DFT results

| formula | symmetry | method | result |
|---|---|---|---|
| C$_{22}$H$_{20}$CoN$_6$O$_{10}$ | P-1, triclinic | r2SCAN+rVV10 | magnetic polarization J 0.064 T |
| Co$_2$ScGeC | Cmcm, orthorhombic | DFT (r2SCAN) | principal component of the electric field gradient at the scandium site 1.50 ×10²¹ V/m²; Sc quadrupolar asymmetry parameter η$_Q$ 0.36; Sc quadrupolar coupling magnitude 8.01 MHz; highest Sc NQR frequency 1.69 MHz; principal component of the electric field gradient at the cobalt site 4.49 ×10²¹ V/m²; Co quadrupolar asymmetry parameter η$_Q$ 0.05 |